Calculated properties

Calculations on HgZn$_{5}$O$_{6}$ (P3m1) with DFT (PBE) yield a ΔE$_{f}$ of -1.20 eV/atom.
With DFT (PBEsol), we obtain for diaspore (AlHO$_{2}$) (remark: doubtful: it includes the strain energy of another functional's geometry) a ΔE$_{f}$ of -2.37 eV/atom. When it is measured, the formation enthalpy is -2000 kJ/mol for Al2O3(H2O) (diaspore, 298 K).